Ru3As7P5 (No. 1) | mBEEF (remark: doubtful: it includes the strain energy of another functional's geometry) | alloy formation enthalpy from the P-1 parent compounds RuP4 and RuAs4: 36.52 meV/atom